[r2SCAN+rVV10] pristine Al(111) surface, reaction Ti(NMe2)3* → Ti(NMe2)2* + NMe2* (further dissociation; following Ti(NMe2)4 → Ti(NMe2)3* + NMe2*; the grafted Ti is bonded to three Al of the surface), surface supercell of 1.10 nm² (remark: a structure isn't fully relaxed): Ti-N distance at the transition state (a bond that the reaction breaks) = 3.29 Å, lower bound on the transition state's imaginary frequency = 44 cm-1